Simulation summary

gaseous (cyclopentadienyl)tris(dimethylamido)hafnium (HfCp(NMe2)3), C atom (bonded to H, 2 C and Hf; one of 5 alike), isolated molecule; PBEsol ΔSCF on r²SCAN+rVV10 geometries (remark: its lab check passed, but lacked some of these elements); core-level C 1s binding energy (from the vacuum level, calibrated to one measured line): 290.00 eV; core-level C 1s binding-energy shift (relative to C bonded to 4 H in gaseous CH4): -0.84 eV
bare Ru(0001) slab, C atom (bonded to 3 H and C; one of 3 alike) of intact adsorbed GaEt3, adsorption density 0.99 nm⁻²; r²SCAN ΔSCF on r²SCAN+rVV10 geometries (remark: its lab check passed, but had no case like this; at best metastable, as a reacted form is lower); core-level C 1s binding energy (from the Fermi level, calibrated to one measured line): 284.43 eV
pristine RuAl (110) facet, C atom (in C2H6Al; bonded to 3 H and Al) of reacted AlHMe2 (split into C2H6Al (on Ru) and H (on Ru)), adsorption density 1.00 nm⁻²; r²SCAN ΔSCF on r²SCAN+rVV10 geometries (remark: its lab check passed, but had no case like this; other products may be lower); core-level C 1s binding energy (from the Fermi level, calibrated to one measured line): 283.45 eV
SiO2 (amorphous, dried, strained and exposed Si, free OH: 1.4/nm²), C atom (in CO2; bonded to 2 O, and to O of the surface) of reacted CO2 (inserted into a surface Si-O bond), adsorption density 0.69 nm⁻²; r²SCAN ΔSCF on r²SCAN+rVV10 geometries (remark: its lab check passed, but had no case like this; one small patch, and a learned potential made the glass; the surface is metastable, as it has a lower form; other products may be lower; less sure, as electrons probably drifted into a level that the hole pulls down); core-level C 1s binding energy (from the vacuum level of the adsorbate-free surface, calibrated to one measured line): 296.40 eV
pristine AlN (10-10) facet, C atom (in C4H12NSi; bonded to 3 H and Si; one of 2 alike) of reacted SiMe3(NMe2) (split into C4H12NSi (on Al and N) and CH3 (on Al)), adsorption density 1.08 nm⁻²; PBEsol ΔSCF on r²SCAN+rVV10 geometries (remark: its lab check passed, but had no case like this; other products may be lower); core-level C 1s binding energy (from the vacuum level of the adsorbate-free surface, calibrated to one measured line): 289.21 eV
bare W(110) slab, C atom (bonded to H and 2 O, and to W of the surface) of intact adsorbed HCOOH, adsorption density 0.88 nm⁻²; RPBE ΔSCF on r²SCAN+rVV10 geometries (remark: its lab check passed, but had no case like this); core-level C 1s binding energy (from the Fermi level, calibrated to one measured line): 286.35 eV
clean C54-TiSi2(001), C atom (bonded to 2 C and O, and to Si of the surface) of intact adsorbed acetylacetone (enol), adsorption density 0.64 nm⁻²; r²SCAN ΔSCF on r²SCAN+rVV10 geometries (remark: its lab check passed, but had no case like this; the thin slab distorts; the surface is metastable, as it has a lower form); core-level C 1s binding energy (from the Fermi level, calibrated to one measured line): 286.11 eV
HfO2(001) (monoclinic, fluorinated, bridging F: 7.6 nm⁻²), C atom (in C3H9Si; bonded to 3 H and Si; C-Si 1.86 Å; one of 2 alike) of reacted SiMe3Cl (split into C3H9Si (on O) and Cl (on Hf)), adsorption density 0.95 nm⁻²; PBEsol ΔSCF on r²SCAN+rVV10 geometries (remark: its lab check passed, but had no case like this; one of several forms of this termination; the surface is metastable, as it has a lower form; other products may be lower); core-level C 1s binding energy (from the vacuum level of the adsorbate-free surface, calibrated to one measured line): 289.34 eV
amorphous Al2O3 with 7.2 OH groups/nm², C atom (bonded to 3 H and Si; C-Si 1.85 Å) of intact adsorbed trimethyl(pyrrolidino)silane, adsorption density 0.90 nm⁻²; PBEsol ΔSCF on r²SCAN+rVV10 geometries (remark: its lab check passed, but had no case like this; one small patch, and a learned potential made the glass; the surface is metastable, as it has a lower form; a bond of the surface opens); core-level C 1s binding energy (from the vacuum level of the adsorbate-free surface, calibrated to one measured line): 289.39 eV
bare Cu(111) slab, C atom (bonded to 3 H and C) of intact adsorbed BuSH, adsorption density 1.14 nm⁻²; PBEsol ΔSCF on r²SCAN+rVV10 geometries (remark: its lab check passed, but had no case like this; the hole is probably overscreened in this small cell); core-level C 1s binding energy (from the Fermi level, calibrated to one measured line): 284.73 eV
O-covered Ir(111) (0.25 ML, fcc sites, 2×2), C atom (in C6H15O3Si; bonded to 3 H and C; 2.7 Å above the adsorbate-free surface's top heavy atom) of reacted Si(OEt)4 (split into C6H15O3Si (on Ir and O) and C2H5O (on Ir)), adsorption density 0.98 nm⁻²; r²SCAN ΔSCF on r²SCAN+rVV10 geometries (remark: its lab check passed, but had no case like this; other products may be lower); core-level C 1s binding energy (from the Fermi level, calibrated to one measured line): 284.16 eV
gaseous isopropoxodimethylaluminium dimer ([AlMe2(OiPr)]2), C atom (bonded to 3 H and C; one of 4 alike), free molecule; r²SCAN ΔSCF on r²SCAN+rVV10 geometries (remark: its lab check passed, but lacked some of these elements); core-level C 1s binding energy (from the vacuum level, calibrated to one measured line): 290.68 eV; core-level C 1s binding-energy shift (relative to C bonded to 4 H in gaseous CH4): -0.16 eV; initial-state part of the C 1s shift (relative to C bonded to 4 H in gaseous CH4): 0.61 eV; final-state (screening) part of the C 1s shift (relative to C bonded to 4 H in gaseous CH4): -0.77 eV
hydroxylated (0001) surface of wurtzite ZnO with 5.6 bridging OH groups per nm², C atom (in C2H5O3Zn; bonded to 2 H, C and Zn) of the adsorbed product of the step O-ZnEt* + O3 → O-Zn(CH2CH2-OOOH)* (earlier: ZnEt2 binds at O-H and loses Et as C2H6), adsorption density 0.92 nm⁻²; HSE06 ΔSCF on r²SCAN+rVV10 geometries (remark: its lab check passed, but had no case like this; the slab has an unscreened polarization field; the slab's own field lowers the top's lines by roughly 0.2 eV against the substrate's; the product may have lower forms); core-level C 1s binding energy (from the vacuum level of the adsorbate-free surface, calibrated to one measured line): 287.37 eV
pristine TiN (100) facet, C atom (bonded to 3 C and Ru; one of 2 alike) of intact adsorbed tricarbonyl(2,3-dimethylbutadiene)ruthenium, adsorption density 0.86 nm⁻²; RPBE ΔSCF on r²SCAN+rVV10 geometries (remark: its lab check passed, but had no case like this; a charge-transfer final state, so the main line may lie higher); core-level C 1s binding energy (from the Fermi level, calibrated to one measured line): 285.37 eV
gaseous bis(acetylacetonato)zinc (Zn(acac)2), C atom (bonded to H and 2 C; one of 2 alike), isolated molecule; r²SCAN ΔSCF on r²SCAN+rVV10 geometries (remark: its lab check passed, but lacked some of these elements); core-level C 1s binding energy (from the vacuum level, calibrated to one measured line): 289.64 eV; core-level C 1s binding-energy shift (relative to C bonded to 4 H in gaseous CH4): -1.20 eV; initial-state part of the C 1s shift (relative to C bonded to 4 H in gaseous CH4): 0.20 eV; final-state (screening) part of the C 1s shift (relative to C bonded to 4 H in gaseous CH4): -1.40 eV
4H-SiC(0001) with each outermost Si capped by one OH, C atom (bonded to 3 H and Al; one of 2 alike) of intact adsorbed AlMe2Cl, adsorption density 1.02 nm⁻²; PBEsol ΔSCF on r²SCAN+rVV10 geometries (remark: its lab check passed, but had no case like this; an idealized termination); core-level C 1s binding energy (from the vacuum level of the adsorbate-free surface, calibrated to one measured line): 287.67 eV; core-level C 1s binding-energy shift (relative to the substrate's own line): -0.20 eV
hydroxylated (-111) surface of monoclinic ZrO2 with 4.5 bridging OH groups per nm², C atom (bonded to 3 H and O) of intact adsorbed MeOH, adsorption density 0.75 nm⁻²; PBEsol ΔSCF on r²SCAN+rVV10 geometries (remark: its lab check passed, but had no case like this; a bond of the surface opens); core-level C 1s binding energy (from the vacuum level of the adsorbate-free surface, calibrated to one measured line): 291.16 eV
Si(100)-(2×1) slab with one OH at the same end of every dimer in a row and one H at the opposite end, C atom (in C7H6O; bonded to 3 C) of reacted benzaldehyde (inserted into a surface Si-Si bond), adsorption density 0.85 nm⁻²; r²SCAN ΔSCF on r²SCAN+rVV10 geometries (remark: its lab check passed, but had no case like this; other products may be lower); core-level C 1s binding energy (from the vacuum level of the adsorbate-free surface, calibrated to one measured line): 289.09 eV
bare (010) surface of NiSi (space group Pnma, b < a and b < c), C atom (in CH3Ga; bonded to 3 H and Ga) of reacted GaMe3 (split into CH3Ga (on Ni and Si) and 2 × CH3 (on Si)), adsorption density 0.89 nm⁻²; RPBE ΔSCF on r²SCAN+rVV10 geometries (remark: its lab check passed, but had no case like this; the thin slab distorts; the surface is metastable, as it has a lower form; other products may be lower); core-level C 1s binding energy (from the Fermi level, calibrated to one measured line): 283.60 eV
gaseous trichloro(propyl)silane (Si(nPr)Cl3), C atom (bonded to 2 H and 2 C), free molecule; PBEsol ΔSCF on r²SCAN+rVV10 geometries; core-level C 1s binding energy (from the vacuum level, calibrated to one measured line): 291.06 eV; core-level C 1s binding-energy shift (relative to C bonded to 4 H in gaseous CH4): 0.22 eV
pristine NiAl (110) facet, C atom (bonded to 3 H and Zn; one of 2 alike) of intact adsorbed ZnMe2, adsorption density 1.08 nm⁻²; RPBE ΔSCF on r²SCAN+rVV10 geometries (remark: its lab check passed, but had no case like this; at best metastable, as a reacted form is lower); core-level C 1s binding energy (from the Fermi level, calibrated to one measured line): 282.88 eV
bare Rh(111), C atom (in CO; bonded to O, and to 3 Rh of the surface; one of 2 alike) of reacted W(CO)6 (split into C4O4W (on Rh) and 2 × CO (on Rh)), coverage 1.01 per nm²; PBEsol ΔSCF on r²SCAN+rVV10 geometries (remark: its lab check passed, but had no case like this; other products may be lower); core-level C 1s binding energy (from the Fermi level, calibrated to one measured line): 285.39 eV
bare Mo(110), C atom (bonded to O and W; one of 3 alike) of intact adsorbed W(CO)6, coverage 0.89 per nm²; r²SCAN ΔSCF on r²SCAN+rVV10 geometries (remark: its lab check passed, but had no case like this; partly dissociated, with a bond stretched by over 18%); core-level C 1s binding energy (from the Fermi level, calibrated to one measured line): 286.05 eV
amorphous InGaZnO4 with 6.9 OH per nm², C atom (in C6H18N3Ti; bonded to 3 H and N; one of 6 alike) of the adsorbed product of the step O-H* + Ti(NMe2)4 → O-Ti(NMe2)3* + HNMe2, coverage 0.86 per nm²; PBEsol ΔSCF on r²SCAN+rVV10 geometries (remark: its lab check passed, but had no case like this; one small patch, and a learned potential made the glass; the surface is metastable, as it has a lower form; the product may have lower forms); core-level C 1s binding energy (from the vacuum level of the adsorbate-free surface, calibrated to one measured line): 290.16 eV